DFT results

DFT (r2SCAN) gives VMoIrPt (space group Pmmm) a product of resistivity and electron mean free path along the least favourable axis of 9.27 ×10⁻¹⁶ Ω m².

DFT (r2SCAN) predicts that MnPd₆Ga₂ (space group C2/m) has a product of resistivity and electron mean free path along the least favourable axis of 15.7 ×10⁻¹⁶ Ω m².

DFT (r2SCAN) gives CaAu₈Ga₂ (space group C2/m) a product of resistivity and electron mean free path along the least favourable axis of 19.5 ×10⁻¹⁶ Ω m².

DFT (r2SCAN) gives ordered SrNi₂Sn₀.₅Ge₁.₅ (space group P4̄m2) a product of resistivity and electron mean free path along the least favourable axis of 32.6 ×10⁻¹⁶ Ω m².

DFT (r2SCAN) gives Mn₃Co₄Ge₆ (space group Cmm2) a product of resistivity and electron mean free path along the least favourable axis of 55.1 ×10⁻¹⁶ Ω m² and a current spin polarisation P of 38 %.

DFT (r2SCAN) gives Ca8Mg2Ga (space group C2/m) a product of resistivity and electron mean free path along the least favourable axis of 33.4 ×10⁻¹⁶ Ω m² and a current spin polarisation P of -30 %.

DFT (r2SCAN) gives V₂Fe₃Zn (space group P4/mmm) a product of resistivity and electron mean free path along the least favourable axis of 41.4 ×10⁻¹⁶ Ω m².

DFT (r2SCAN) gives Gd₂CuGa₃ (space group P3m1) a product of resistivity and electron mean free path along the least favourable axis of 139 ×10⁻¹⁶ Ω m².

DFT (r2SCAN) gives Ca₂Pt₄InSb₃ (space group P4̄m2) a product of resistivity and electron mean free path along the least favourable axis of 18.3 ×10⁻¹⁶ Ω m².

DFT (r2SCAN) gives ScPd₅In₄ (space group P4/mmm) a product of resistivity and electron mean free path along the least favourable axis of 14.6 ×10⁻¹⁶ Ω m².

DFT (r2SCAN) predicts that YAlGe₂ (space group I4/mmm) has a product of resistivity and electron mean free path along the least favourable axis of 47.8 ×10⁻¹⁶ Ω m².

DFT (r2SCAN) predicts that Ca₃RuGa₃Ge₂ (space group P6̄2m) has a product of resistivity and electron mean free path along the least favourable axis of 27.2 ×10⁻¹⁶ Ω m².

DFT (r2SCAN) predicts that PdPt₄InGe (space group P4/mmm) has a product of resistivity and electron mean free path along the least favourable axis of 17.4 ×10⁻¹⁶ Ω m².

DFT (r2SCAN) gives Ti5WC5 (space group C2/m) a product of resistivity and electron mean free path along the least favourable axis of 17.2 ×10⁻¹⁶ Ω m².

DFT (r2SCAN) gives VW₂ (space group I4/mmm) a product of resistivity and electron mean free path along the least favourable axis of 9.82 ×10⁻¹⁶ Ω m².

DFT (r2SCAN) gives Ba₃CaZn₃ (space group Cmcm) a product of resistivity and electron mean free path along the least favourable axis of 42.1 ×10⁻¹⁶ Ω m².